DFT results

formula & space group & case & theory & result \\
\hline
Ag$_5$As & Cmmm, no. 65 & - & r2SCAN & reflectivity at 450 nm 56 %; reflectivity at 550 nm 65 %; reflectivity at 633 nm 67 %; reflectivity at 650 nm 68 % \\
CuMg$_{30}$VO$_{32}$ & Pmmm, no. 47 & - & r2SCAN+U & first-neighbor distance r(V–O) 1.96 Å; first-neighbor distance r(Mg–O) 2.01 Å; first-neighbor distance r(Cu–O) 2.20 Å \\
CuAgAu$_4$ & C2/m, no. 12 & - & r2SCAN & mean net atomic charge of Cu from Bader analysis 0.40 e; mean net atomic charge of Ag from Bader analysis 0.25 e; mean net atomic charge of Au from Bader analysis -0.16 e \\
Li$_2$PuAsN & I4/mcm, no. 140 & - & r2SCAN & largest magnetic moment from the spin density integrated over an atomic sphere 3.77 μB \\
CoSbO4 & Cmmm & - & r2SCAN with spin–orbit coupling & spin-splitting energy ΔE (VB) 0.00 meV; valence-band spin-splitting constant 0.00 eV Å; SOC-induced conduction-band spin splitting 0.00 meV; linear spin-splitting coefficient of the conduction band 0.00 eV Å \\
yavapaiite-type BaGe(PO$_4$)$_2$ & - & - & HSE06 & calculated direct gap E$_g$^dir 6.65 eV; calculated fundamental gap including spin–orbit effects 6.54 eV \\
TlSnBr$_5$ & C2/c, no. 15 & 119Sn Mössbauer resonance & r2SCAN+rVV10 & tin isomer shift referenced to SnO$_2$ or CaSnO$_3$ 1.15 mm/s; ΔE$_Q$(Sn) -1.29 mm/s; EFG tensor eigenvalue V$_{zz}$ for Sn 15.3 ×10²¹ V/m²; tin electric field gradient (EFG) asymmetry parameter 0.36 \\
CuGeSbO$_5$ & C2/c, no. 15 & - & r2SCAN shifted to the HSE06 gap & refractive index n$_b$ at 589 nm 1.48; index of refraction at 589 nm for light polarized 4° from the c-axis 1.69; refractive index at 589 nm for light polarized almost perpendicular to the bc plane 2.00 \\
SrLa3Rh8 & R3m & - & r2SCAN & colour parameter L* 81; CIELAB red-green coordinate a* 5; b* (CIELAB color) 8; chroma (C*$_{ab}$) 9 \\
Sr$_3$Ga$_2$ & C2/c, no. 15 & - & r2SCAN & stiffness coefficient c$_{46}$ 3.5 GPa \\
CdGa$_2$Br$_2$Cl$_2$ & C2/m, no. 12 & - & r2SCAN with spin–orbit coupling & r²SCAN bandgap including SOC 2.82 eV \\
La$_4$Ni$_3$FeO$_{12}$ & P$\bar{1}$, no. 2 & - & r2SCAN+U & product of resistivity and electron mean free path along the least favourable axis 64.2 ×10⁻¹⁶ Ω m²; transport spin polarization P$_t$ 100 % \\